Formula	Space group	Method	Plasma energy [eV]	rms band velocity at the Fermi level [×10⁵ m/s]	Figure of merit ρ0λ [×10⁻¹⁶ Ω m²]	Lowest plasma frequency ωp [eV]	Maximum plasma energy ħω_p [eV]	Resistivity × MFP along the best axis [×10⁻¹⁶ Ω m²]
Hf2Ni2Sn	P42/mnm	r2SCAN	2.40	2.88	27.8	2.17	2.81	20.1
Ge4Pd2Y3	C2/m	r2SCAN	3.17	4.18	23.0	2.76	3.63	19.4